Computed values

MgGe2Sb2 (space group Cmcm) by r2SCAN+rVV10 -> net spin moment 0.0 μB per atom
CuSbS (space group Pmn21) by r2SCAN meta-GGA -> net spin moment 0.0 μB per atom
Ca-Cu-Ga compound CaCu4Ga (space group P-6m2) by r2SCAN meta-GGA -> net spin moment 0.0 μB per atom
Nd2CF2 (space group P-3m1) by rev-vdW-DF2 (remark: 4f moments left out) -> net spin moment 0.0 μB per atom
BaCa2MgSi2O8 (space group P-3) by r2SCAN+rVV10 -> net spin moment 0.0 μB per atom
Ag2MgSiSe4 (space group I-42m) by r2SCAN+rVV10 -> net spin moment 0.0 μB per atom
Bi2MnScO6 (space group C2/c) by r2SCAN meta-GGA -> net spin moment 0.0 μB per atom
Bi2MgMnO6 (bismuth magnesium manganese oxide) (space group C2/c) by r2SCAN+U -> net spin moment 0.0 μB per atom
Co-Ga compound CoGa3 (space group P42/mnm) by revTPSS -> net spin moment 0.0 μB per atom
Mn-Co-Al compound Mn2Co3Al (space group P-3m1) by r2SCAN meta-GGA (remark: the magnetic order is undecided) -> net spin moment 1.3 μB per atom
calcite-type ScBO3 by HSE06 hybrid DFT -> net spin moment 0.0 μB per atom
Dy5AuTl4 (space group P4/mmm) by r2SCAN meta-GGA (remark: 4f moments left out; the magnetic order is undecided) -> net spin moment 0.0 μB per atom
monazite-type LaAsO4 by r2SCAN meta-GGA -> net spin moment 0.0 μB per atom
SrLa2Te4 (space group I-42d) by HSE06 hybrid DFT -> net spin moment 0.0 μB per atom
SmPtSi (samarium platinum silicide) (space group I41md) by r2SCAN meta-GGA (remark: 4f moments left out) -> net spin moment 0.0 μB per atom
CaInO(BO3) (space group Pnma) by r2SCAN meta-GGA -> net spin moment 0.0 μB per atom